DFT results

1. SrAg2SiS4 [I222]: DFT-r2SCAN highest phonon frequency ω<sub>max</sub> 537 cm⁻¹, highest longitudinal-optic mode frequency at the Brillouin zone centre 537 cm⁻¹, arithmetic mean of the phonon frequencies 197 cm⁻¹, θ<sub>D</sub> (from mean phonon frequency) 378 K, widest phononic band gap 97 cm⁻¹, ZPVE 36.6 meV per atom
2. CaGe(PO4)2 [C2/c], holes: r2SCAN + spin-orbit coupling Seebeck coefficient at room temperature and a carrier concentration of 1e+18 cm⁻³ 613 μV/K, Seebeck coefficient at room temperature and a carrier concentration of 1e+19 cm⁻³ 416 μV/K, Seebeck coefficient at room temperature and a carrier concentration of 1e+20 cm⁻³ 226 μV/K, Seebeck coefficient at room temperature and a carrier concentration of 1e+21 cm⁻³ 92 μV/K
3. YSbF<sub>8</sub> [P2<sub>1</sub>/m], electron carriers: r2SCAN + spin-orbit coupling Seebeck coefficient at room temperature and a carrier concentration of 1e+18 cm⁻³ -484 μV/K, Seebeck coefficient at room temperature and a carrier concentration of 1e+19 cm⁻³ -289 μV/K, Seebeck coefficient at room temperature and a carrier concentration of 1e+20 cm⁻³ -117 μV/K, Seebeck coefficient at room temperature and a carrier concentration of 1e+21 cm⁻³ -31 μV/K
4. Sc<sub>3</sub>As<sub>2</sub>S [Immm]: DFT-r2SCAN frequency-pressure slope of the highest phonon mode 6.5 cm-1/GPa, Gruneisen parameter of the highest phonon mode 2.24, lowest Grüneisen parameter among modes from 50 cm-1 upward 0.0, bulk modulus (K) 95 GPa